{"compound": "amorphous InGaZnO4", "system": "O atom (bonded to 3 Ga and 1 Zn; 3.26 Å from the defect) at an O vacancy (charge 0; the missing O was bonded to 2 In, 1 Ga and 1 Zn; nearest metals In at 2.0 Å, In at 2.1 Å, Ga at 2.4 Å, Zn at 2.4 Å and In at 3.2 Å)", "method": "LAK on r²SCAN geometries", "remark": "such values missed their lab check; a learned potential made the glass", "C_Q(¹⁷O) [MHz]": 3.38}